When tetragonal RbKCaH$_4$(100) [I4mm] (11.0-Å-thick slab) is calculated with PBEsol, the calculated direct band gap is 2.994 eV.
We ran rev-vdW-DF2 on a B-on-C substitution (BC) (next to 6 Ti) in trigonal Ti$_3$TaAl$_2$C$_2$ [P3m1] (x_B = 25%) and found that its D(E) averaged from about 0.4 eV below to about 0.4 eV above E$_F$ is 0.481 states/eV per atom.